Calculated properties

At the LDA level, fluorite-type Al<sub>2</sub>Cu [No. 225] (initial structure: I4/mmm) shows an average DOS within approximately ±0.2 eV of the Fermi level of 0.277 states/eV per atom, a mean Fermi speed of 11.53 10⁵ m/s and an energy per atom referenced to the Fm-3m structure of -0.93 meV per atom.